Simulation summary

compound, symmetry, system, method, remark, result, observed
low-density non-crystalline InGaZnO4 (mass density 4.75 g/cm³), -, "O atom (bonded to 1 In, 1 Ga and 1 Zn at 1.80 to 2.10 Å), defect-free quenched configuration #2", r2SCAN with semicore states, such values missed their lab check; a learned potential made the glass, nuclear quadrupole coupling constant C_Q of ¹⁷O 3.44 MHz, -
indium phosphide (InP), -, C interstitial, DD-RSH-CAM, a lower state may be missing; this method missed its lab check, highest thermodynamically stable charge state 2 e; lowest thermodynamically stable charge state 0.00 e, -
"bare α-quartz SiO2(0001), closed by siloxane bridges", -, "etch step (*O)4Si + H2O(g) → (*O)3Si(OH) + *OH (H2O breaking the Si-O back bond), cell area 1.44 nm²", transition-state theory on HSE06-D3(BJ)//r2SCAN+rVV10, r2SCAN+rVV10 missed its lab check on barriers; a higher saddle may lie on the way, "log₁₀[r(1 Torr, 25 °C)/s⁻¹] for reaction from the gas phase (r per free site) -38.7; log₁₀[r(1 Torr, 250 °C)/s⁻¹] for reaction from the gas phase (r per free site) -21.5; log₁₀[r(1 Torr, 600 °C)/s⁻¹] for reaction from the gas phase (r per free site) -12.3; log10 of the forward rate constant (s⁻¹) at 25 °C, starting from the adsorbed reactant -32.9; log10 of the forward rate constant (s⁻¹) at 250 °C, starting from the adsorbed reactant -14.9", -
adsorbed SiCl4 on a bare α-Al2O3 (1-102) surface, -, "non-dissociative adsorption, θ = 0.82 nm⁻²", HSE06-D3//r2SCAN+rVV10, not checked against measurements; a bond of the surface opens, E_ads (negative for stable adsorption) -2.24 eV, -
otherwise H-covered Si(110), -, "reaction GeH4(g) → GeH3* + H* (dissociative adsorption; GeH3 goes to the Si atom and H to the Ge atom) at two bonded surface atoms (bare Si and bare Ge), 1.25 nm² cell", transition-state theory on rev-vdW-DF2//r2SCAN+rVV10, r2SCAN+rVV10 missed its lab check on barriers; a lower path may exist; one fragment hasn't reached its own site, "base-10 logarithm of the rate constant (s⁻¹) at 800 °C, with the adsorbed state as the initial state 9.9", -
gas-phase dissociation RhCp(CNMe) → RhCp + CNMe, -, CNMe: methyl isocyanide, PBE0-D3(BJ)//ωB97X-D3(BJ), not checked against measurements; a ground state's spin is unsure, bond dissociation energy (BDE) at 0 K 1.99 eV, -
fluorinated m-HfO2(-111) with 18.3 F/nm², -, "reaction Hf* + 4 F* + 2 SiCl4(g) → Hf vacancy + HfF2Cl2(g) + 2 SiFCl3(g) at a top Hf atom (originally bonded to already come out onto the surface, 6.3 Å from its site, and has 6 F), for a reconstructed variant of the surface, lateral cell area 1.31 nm²", HSE06-D3(BJ)//r2SCAN+rVV10, "r2SCAN+rVV10 missed its lab check on which materials etch; the surface has many rebuilt forms, and lower ones may exist; the surface is metastable, as it has a lower form", energy change of the overall reaction per etched atom 2.02 eV, -
"Si(100)-(2×1), with one OH and one H on each dimer, and every OH on the same side of the row", -, "surface Si atom (bonded to H and 2 Si, and to Mo of the adsorbate; 1.5 Å below the adsorbate-free surface's top heavy atom) beside reacted MoO2Cl2 (inserted into a surface Si-Si bond), coverage 0.85 per nm²", r2SCAN ΔSCF on r2SCAN+rVV10 geometries, "its lab check passed, but had no case like this; other products may be lower", "Si 2p3/2 binding energy (referenced to the vacuum level of the adsorbate-free surface, calibrated to one measured line) 103.73 eV; Si 2p3/2 core-level shift with respect to the substrate line 0.16 eV; initial-state contribution to the Si 2p3/2 core-level shift relative to the substrate peak 0.06 eV; relaxation contribution to the Si 2p3/2 chemical shift with respect to the substrate peak 0.10 eV", -
4H-silicon carbide, "P6_3mc, no. 186", "Be substituting for C, minimum-energy configuration at every charge state", DD-r2SCAN, the same atoms are lower as another defect; the spin is unsure; not checked against measurements, "(0/-) CTL above the VBM 1.90 eV; rate of change with pressure of E_T − E_V for the (0/-1) level 4 meV/GPa; pressure dependence of the (0/-1) level depth below E_C, d(E_C − E_T)/dP -1 meV/GPa", "SiC (6H, P63mc): defect level above the valence band = 0.6 eV (for Be, acceptor)"
amorphous Si3N4 surface with 4.3 NH2 nm⁻² and 4.3 NH nm⁻², -, "tricarbonyl(cycloheptatriene)molybdenum adsorbed on a full inhibitor layer of acetic acid (bound by AcOH + NH2* → C2H3O2* + NH3; 4.3 per nm²), 1.16 nm² surface unit cell, gas-phase pressure of 10 Pa", transition-state theory on ωB97M-V//r2SCAN+rVV10, not checked against measurements; one patch of a glass that a learned potential made; the slab has a lower form; with estimated vibrations, "log10 of the equilibrium fractional coverage by the intact molecule at 250 °C, ignoring reactions -5.6", -
AlN(10-10) with full NH2 coverage of the surface Al sites and full H coverage of the surface N sites (one per site), -, "reaction N-H* + N-Hf(NH2)3* → (N)2Hf(NH2)2* + NH3 (condensation; following N-H* + HfCl4 → N-HfCl3* + HCl and then N-HfCl3* + NH3 → N-HfCl2(NH2)* + HCl and then N-HfCl2(NH2)* + NH3 → N-HfCl(NH2)2* + HCl and then N-HfCl(NH2)2* + NH3 → N-Hf(NH2)3* + HCl; the grafted Hf is bonded to one NH and one NH2 of the surface), 0.93 nm² supercell", ωB97M-V//r2SCAN+rVV10, not checked against measurements, "forward reaction barrier, E_a,fwd 0.64 eV; activation energy of the reverse reaction starting from the adsorbed products 0.35 eV; overall activation energy, largest rise from any state to a later one, with desorption included 1.57 eV", -
rutile titanium dioxide, "P4_2/mnm, no. 136", "Fe substituting for Ti, charge 0, spin 2, about D2h symmetry, nucleus: O with 1 Fe at 1.87 Å and 2 Ti at 1.94 to 2.07 Å, 1.87 Å from the atom with the most spin, mean of 4 alike", DD-PBE0 on HSE06 geometries, -, ¹⁷O isotropic hyperfine coupling constant -4.61 MHz; ¹⁷O anisotropic hfi parameter (A∥ − a)/2 3.06 MHz; C_Q(¹⁷O) -4.41 MHz; net spin within the atom's Voronoi cell 0.069 electrons, -
monoclinic hafnium oxide, -, "Hg substituting for Hf, M_tot = 1 μ_B at q = -3, M_tot = 0 μ_B at q = -4, metastable state at q = -3", DD-r2SCAN, one charge is never the lowest (negative U); it has rearranged away from the named sites, "generalized coordinate change ΔQ, charge states -3/-4 6.59 amu^½ Å; maximum displacement of any atom between the q = -3 and q = -4 geometries 0.41 Å", -
Si(OH)3(OB(OH)2) → P(O)(OH)2(OB(OH)2) step in water (consuming H3PO4 and releasing Si(OH)4), -, "1 M undissociated species in pure water, implicit solvent only", LC-ωPBE-D3(BJ)/SMD//B3LYP-D4, checked against only a few measurements, ΔG at 25 °C 7.4 kJ/mol, -
gallium nitride (GaN), -, "Ge substituting for N, charge +1, spin 1, about C3v symmetry, nucleus: Ga with 4 N at 1.96 Å, 3.31 Å from the atom with the most spin", PBEsol on HSE06 geometries, the isotropic part lacks core polarization, ⁶⁹Ga isotropic hyperfine coupling -9.27 MHz; dipolar hyperfine coupling T(⁶⁹Ga) (A∥ = A_iso + 2T) -0.30 MHz, -
MgAu2Ga, "P6_3/mmc, no. 194", "single-crystalline, specularity parameter p = 0, average over crystal orientations", r2SCAN + a Boltzmann size-effect model, not checked against measurements; its bulk resistivity comes from a calculation that missed its lab check, resistivity of a 5 nm wide square wire at 295 K 45.1 μΩ-cm; resistivity of a 10 nm wide square wire at 295 K 27.9 μΩ-cm; resistivity of a 20 nm wide square wire at 295 K 19.1 μΩ-cm; resistivity of a 50 nm wide square wire at 295 K 13.9 μΩ-cm, -
reaction Rh(cyclo[CH2CH2CHCHCH2CHCHCH])(EtCp)* → Rh(EtCp)* + cyclo[CH2CH2CHCHCH2CHCHCH]* on Rh(111), -, -, RPBE//rev-vdW-DF2, this method puts whole depositions too far uphill, ΔE_rxn (species adsorbed separately) -0.81 eV, -
a free-standing (101) film of 6 cation layers cut from tetragonal (P42/nmc) HfO2, -, "indexed on a 3.6 × 3.6 × 5.2 Å cell, bare, doped with 2 In for Hf and 1 O vacancy per 45 Å² cell, dopants in the second cation layer", one-shot HSE06 on r2SCAN+rVV10 orbitals and geometries, not checked against measurements; the doped film is only metastable, solution energy (taking up bixbyite In2O3 and giving off monoclinic HfO2) 0.067 eV per In, -
an isolated pair of neutral Mn and Zr atoms, -, lowest electronic state found, scalar-relativistic r2SCAN, -, highest occupied molecular orbital energy at a separation of 0.6 Å -2.83 eV; highest occupied molecular orbital energy at a separation of 0.7 Å -2.91 eV; highest occupied molecular orbital energy at a separation of 0.8 Å -3.08 eV; highest occupied molecular orbital energy at a separation of 0.9 Å -3.00 eV; highest occupied molecular orbital energy at a separation of 1 Å -2.96 eV; highest occupied molecular orbital energy at a separation of 1.1 Å -2.96 eV, -
palladium silicide (Pd2Si), "P-62m, no. 189", "site-exchange disorder, degree of long-range order η = 0.50, 1 for perfect order, 0 for a random alloy, no lattice vibrations, isotropic average", PBEsol + Kubo-Greenwood, "not checked against measurements; part may come from the host's own distortion; the lattice partly rebuilt itself on relaxing; a cell changed shape, which a film might not allow", residual resistivity ρ_0 148 μΩ-cm, -
Ta2O5 glass, -, "one N2 molecule, in the limiting constriction of one cell, whose centre lies 2.17 Å from the nearest atom of the undistorted network, shortest contact 2.43 Å for N···O", rev-vdW-DF2 on r2SCAN+rVV10 geometries, "not checked against measurements; a learned potential made the glass; what the saddle joins is unconfirmed; the top is approximate, as no saddle converged", "gas permeation barrier, taken as the maximum insertion energy along the easiest path through the glass with respect to the free gas 2.59 eV; energy barrier for diffusion along the easiest path through the glass (highest point minus lowest-energy site) 2.21 eV", -
"thermal ALD of Mo on Mo(110) from MoOCl4, then chd", -, "doses: 10 Pa for 2 s then 100 Pa for 10 s, with 5 s purges, chd: 1,3-cyclohexadiene", a mean-field microkinetic model on optB88-vdW//rev-vdW-DF2 (worse than guessing on published processes), "this model missed its lab check; saturation is unsure, as dense layers rebuild the surface; no growth of Mo, with solid MoO2 favoured; that may be false, as this functional puts deposition too far uphill", "net GPC (Mo, 200 °C) 0.00 atoms/nm²; net GPC (Mo, 300 °C) 0.00 atoms/nm²; net GPC (Mo, 400 °C) 0.00 atoms/nm²", -
"wurtzite AlN alloyed with Zn and Ta at 16.7% and 8.33% of the cation sites, respectively", -, "unstressed single-domain crystal, disorder represented by a single Al36Zn8Ta4N48 quasirandom cell", r2SCAN+rVV10, not checked against measurements, "piezoelectric modulus e33 1.55 C/m2; piezoelectric modulus e31 -0.51 C/m2; piezoelectric modulus e15 -0.27 C/m2; effective piezoelectric stress coefficient e31,f of a clamped film -1.05 C/m2", -
a-In–Ga–Zn–O with cation ratio In:Ga:Zn = 3:1:2, -, "Zn atom (neighbours O at 1.89, 2.03 and 2.08 Å; H at 1.63 Å; nearest metal Ga at 2.99 Å; 1.63 Å from the defect) at an O vacancy holding two H (charge 0; as two H on metals; the missing O was bonded to 1 In, 1 Ga and 2 Zn; nearest metals Zn at 1.9 Å, Ga at 1.9 Å, Zn at 2.2 Å, In at 2.8 Å and Ga at 3.4 Å)", LAK ΔSCF on r2SCAN geometries, not checked against measurements; a learned potential made the glass, Zn 2p binding energy relative to the average for zinc in the defect-free film -0.08 eV, -